| formula | case | method | remark | log10 of the reverse rate constant in s⁻¹ (250 °C) | log10 of the reaction probability per collision (250 °C) |
|---|---|---|---|---|---|
| pristine TiN(100) | reaction [C4H7O]* + Ru(tmm)(CO)3 → [C4H7O]Ru(tmm)(CO)2* + CO (Ru(tmm)(CO)3 = tricarbonyl(trimethylenemethane)ruthenium) at a full inhibitor layer of butanal (bound by butanal → C4H7O* + ½ H2; 5.6 per nm²), 1.78 nm² cell, gas at 10 Pa | transition-state theory on r2SCAN+rVV10 | not checked against measurements; an unconfirmed saddle; with estimated vibrations | 9.2 | -29.9 |